## hexagonal Hf4AuGeN2 [P-6m2]
HSEsol results
computed band gap: 0.00 eV

## Mn2ZrWO8 [Cmmm]
PBEsol+SOC results
remark: not the ground state
computed band gap: 0.19 eV

## rhombohedral Au-Ag-Sn compound Au6AgSn8 [R-3], (10-11) surface plane, 13.1 Å film
DFT (PBEsol) results
computed band gap: 0.00 eV

## orthorhombic magnesium nickel oxide (MgNiO3) [Pnma], (100) surface plane, 5.1 Å film
DFT (PBEsol) results
computed band gap: 0.37 eV

## monoclinic titanium indium nitride (Ti3InN) [C2/m], (100) surface plane, 8.9 Å film
WC results
computed band gap: 0.00 eV

## In4AlGa3S6Se2, 2D slab
DFT-LDA results
computed band gap: 1.76 eV

## orthorhombic yttrium molybdenum nitride (YMoN3) [Pmc21], (110) surface plane, 12.1 Å film
DFT (PBEsol) results
computed band gap: 1.30 eV

## V-Pd compound V4Pd5, (001) slab, about 7 Å thick
HSE06 hybrid DFT results
computed band gap: 0.00 eV

## tetragonal Zr-Au-Ag compound Zr6AuAg [I4/mmm]
HSE06 hybrid DFT results
computed band gap: 0.00 eV

## hexagonal zirconium nickel silicide (ZrNiSi) [P63mc], (11-20) surface plane, 8.0 Å film
DFT (PBEsol) results
computed band gap: 0.00 eV

## trigonal PoBiBr [P3m1], 2D slab, 3 layers
DFT-LDA results
computed band gap: 0.00 eV

## trigonal Si2Te3 [P-31m]
rev-vdW-DF2 results
computed band gap: 0.00 eV
expt.: Si2Te3 (hexagonal, P-31c): band gap 1.89 eV

## rhombohedral Ir-Pt-Ni compound IrPt3Ni3 [R-3], (10-11) surface plane, 11.0 Å film
HSE06 hybrid DFT results
computed band gap: 0.00 eV

## monoclinic In2Ge2O7
HSE06 hybrid DFT results
computed band gap: 3.90 eV
expt.: band gap 4.43 eV

## orthorhombic Cu2CdSiTe4 [Fmm2]
HSE06 hybrid DFT results
computed band gap: 1.33 eV

## Ba3Mg2 [P4/mmm], (110) surface, 12.1 Å film
HSE06 hybrid DFT results
computed band gap: 0.00 eV